First-principles data

r2SCAN meta-GGA run on hexagonal YNbN2 (P6_3/mmc, #194) finished: volumetric mass density = 7.16 g cm⁻³, E_hull (compound itself excluded from the hull) = 0 meV atom⁻¹, atomization energy per atom = 6.68 eV/atom
r2SCAN meta-GGA run on tetragonal NaCaP (P4/nmm, #129) finished: volumetric mass density = 2.28 g cm⁻³, E_hull (compound itself excluded from the hull) = 36 meV atom⁻¹, atomization energy per atom = 3.15 eV/atom
r2SCAN meta-GGA run on monoclinic Ca3AgRuO6 (C2, #5) finished: volumetric mass density = 4.61 g cm⁻³, E_hull (compound itself excluded from the hull) = 101 meV atom⁻¹, atomization energy per atom = 5.07 eV/atom
GGA-PBE run on orthorhombic CsCaScTe3 (Cmcm, #63) finished: volumetric mass density = 4.16 g cm⁻³, atomization energy per atom = 3.55 eV/atom
r2SCAN meta-GGA run on LiLa(CN2)2 (C2/c) finished: volumetric mass density = 3.77 g cm⁻³, E_hull (compound itself excluded from the hull) = 26 meV atom⁻¹, atomization energy per atom = 5.84 eV/atom
r2SCAN meta-GGA run on LuOsIrB2 (C2/c) finished: volumetric mass density = 13.46 g cm⁻³, E_hull (compound itself excluded from the hull) = 17 meV atom⁻¹, atomization energy per atom = 7.05 eV/atom, density of states at the Fermi level = 0.21 per eV per atom
optB86b-vdW run on AgOCN (P21/m) finished: volumetric mass density = 4.15 g cm⁻³, E_hull (compound itself excluded from the hull) = 265 meV atom⁻¹; vs experimental value: density 4 g/cm³ (cyanate)
r2SCAN meta-GGA run on BaCdAu2(CN)6 (P1) finished: volumetric mass density = 4.09 g cm⁻³, E_hull (compound itself excluded from the hull) = 314 meV atom⁻¹, atomization energy per atom = 5.23 eV/atom